First-principles data

P63mc GaN containing 2.7×10²¹ cm⁻³ of Sb_N substitutional defects (6.25% of N sites), periodically repeated neutral dopants, lattice constants fixed at the undoped r2SCAN values, no SOC by r2SCAN (remark: not checked against measurements; the valence band edge is ill-defined) → computed mean energy of the third-lowest impurity band in the gap (above the valence band edge) 1.49 eV, computed bottom of the third-lowest impurity band in the gap (above the valence band edge) 0.67 eV, computed top of the third-lowest impurity band in the gap (above the valence band edge) 2.13 eV, filling of the third-lowest impurity band in the gap 100 %, share on Sb of the third-lowest impurity band in the gap 42 %, share on Sb's neighbors of the third-lowest impurity band in the gap 23 %